Computed values

| compound | space group | system | functional | remark | result |
|---|---|---|---|---|---|
| Ce-doped polar orthorhombic HfO2 (Pca2₁) with Ce on 6.25% of cation sites | - | clamped to the polar phase's (111) plane at -3% biaxial strain, in its own lowest orientation, one quasi-random Hf30Ce2O64 cell | DFT (LDA) | not checked against measurements | energy relative to the polar Pca21 film -0.7 meV per formula unit |
| oxygen vacancy near the a-Al2O3/a-SiO2 interface | - | 3.7 Å into the amorphous Al2O3 from interface 1, at a site bonded to 3 Al | hybrid DFT (HSE06) | one site in one model; a metastable level; includes a wider rearrangement of the stack; not converged with the cell's size; a lower structure may be missing; this method missed its lab check | transition level above valence band of amorphous Al2O3 (+2/+1) 4.37 eV; transition level below conduction band of amorphous Al2O3 (+2/+1) 1.07 eV; transition level above valence band of amorphous SiO2 (+2/+1) 4.89 eV; transition level below conduction band of amorphous SiO2 (+2/+1) 2.58 eV |
| gas-phase dissociative electron attachment e⁻ + ZrH(NHMe)3 → ZrH(NHMe)2 + NHMe⁻ | - | - | r²SCAN-D4//ωB97X-D3(BJ) | not checked against measurements | thermochemical threshold energy at 0 K 3.62 eV |
| pristine aluminum (100) surface | - | recoil ejection of Al from the surface, kick 50° from the outward normal at a random open azimuth to the Al atom, which has 8 Al-Al bonds to the surface and is outermost, 1.27 nm² cell at 0 K | r²SCAN molecular dynamics | this method missed its lab check on differences between elements' cohesive energies; it passes close to another atom; from the kinematics of one elastic head-on hit from behind, so not a sputtering threshold | minimum He ion energy to give the threshold recoil 17.2 eV; minimum Ne ion energy to give the threshold recoil 7.91 eV; minimum Ar ion energy to give the threshold recoil 8.04 eV; minimum Kr ion energy to give the threshold recoil 10.5 eV; minimum Xe ion energy to give the threshold recoil 13.7 eV; minimum electron energy to give the threshold recoil 87.7 keV |
| P42/nmc tetragonal ZrO2 containing 6.25% germanium on the metal sites | - | clamped to the polar phase's (001) plane at -3% biaxial strain, in its own lowest orientation, one quasi-random Zr30Ge2O64 cell | DFT (LDA) | not checked against measurements | calculated band gap (counting any defect levels) 4.10 eV |
| clean (0001) surface of ruthenium | - | reaction Hacac → acac* + H* (by O-H scission; Hacac = acetylacetone (enol)), 1.01 nm² cell | r²SCAN+rVV10 | this method missed its lab check on barriers | activation barrier (from the adsorbed state) 1.02 eV; transition-state energy (relative to the separated reactants) -1.14 eV |
| SiCl2CH3* on Si-terminated t-MoSi2(112) | - | - | rev-vdW-DF2 | some starts fell apart, so it may be short-lived | shortest bond from adsorbate Si to surface Si 2.34 Å; C-H bond length within the adsorbate 1.10 Å; C-Si bond length within the adsorbate 1.86 Å; Si-Cl bond length within the adsorbate 2.09 Å |
| CH2NC* ⟶ CH2* + CN* dissociation on the mixed Ru/Si-terminated (110) facet of RuSi (CsCl type) | - | - | rev-vdW-DF2 | this method missed its lab check | activation barrier from the adsorbed reactant 0.96 eV |
| C15 Al2Ca | - | - | LAK | not checked against measurements | product ρλ of resistivity and mean free path (constant mean free path) 11.7 ×10⁻¹⁶ Ω m² |
| Cu2O(100) with 5.6 bridging OH per nm² (a model of copper's native oxide), carrying the product of O-H* + Ru(PhEt)(Et-chd) → O-Ru(PhEt)(Et-chd·H)* | - | reaction Ru(PhEt)(Et-chd·H)* + H2 → RuH(PhEt)* + Et-chd·H2, 1.43 nm² cell | HSE06-D3(BJ)//r²SCAN+rVV10 | not checked against measurements; the gaseous product is hardly bound there; the path was followed in a higher electronic state | reaction energy (from the separated reactants to the adsorbed products) -0.04 eV |
| alpha-cristobalite SiO2(101) with 4.9 surface NH2 sites/nm² | - | reaction N-H* + SiMe3(NMe2) → N-SiMe3* + HNMe2 (SiMe3(NMe2) = (dimethylamino)trimethylsilane), 1.63 nm² cell, gas at 10 Pa | transition-state theory on ωB97M-V//r²SCAN+rVV10 | not checked against measurements; the slab has a lower form; the surface is metastable, as it has a lower form | Arrhenius activation energy of desorption of the gaseous product (250 °C) 0.32 eV; log10 of the rate constant of desorption of the gaseous product in s⁻¹ (250 °C) 12.9 |
| reactant complex (RC) for RhCl(CO)2 + (CH3)2NNH2 → Rh(CH3N(CH3)NH)(CO)2 + HCl (protolysis, gas phase) | - | singlet | ωB97M-V//ωB97X-D3(BJ) | not checked against measurements | enthalpy at 298 K relative to the separated reactants -161.5 kJ/mol |
| Ta at the Σ11 (113)[1-10] symmetric tilt grain boundary in fcc Ir | - | substituting for Ir, 8.16 solute atoms per nm² | DFT (r2SCAN) | - | shortest Ta-Ta distance 2.72 Å; shortest Ta-Ir distance 2.77 Å; Bader charge of the Ta solute 1.44 e; expansion normal to the boundary, relative to the clean one 0.16 Å |
| amorphous InGaZnO_x (In/Ga/Zn molar ratio 2/3/1) | - | O atom (bonded to 1 In and 2 Ga; to 1 In and 3 Ga without the defect; 3.30 Å from the defect) at interstitial H (charge -1; as a hydroxyl; nearest metals Zn at 2.5 Å, Ga at 2.5 Å, Ga at 2.6 Å, Ga at 2.8 Å and Ga at 3.2 Å) | LAK on r²SCAN geometries | such values missed their lab check; a learned potential made the glass; metals trap two of the electrons, and in HSE06 such forms are almost never as stable as charge +1 | quadrupole coupling C_Q of ¹⁷O 4.79 MHz |
| BH3* → BH2* + H* on Mo(110) precovered with 8.0 O/nm² | - | 1.12 nm² cell | harmonic transition-state theory on rev-vdW-DF2 | this method missed its lab check on clean surfaces' barriers | log10 of the backward rate constant in s⁻¹ (300 °C, per site at unit coverages) 9.0 |
| Ta | Im-3m | Rh on Ta's site | DFT-PBEsol | this method missed its lab check | relaxation volume -5.0 Å³; slope of the formation energy with tensile biaxial strain in the (110) plane 62 meV/%; slope of the formation energy with tensile strain under uniaxial stress along [100] 17 meV/% |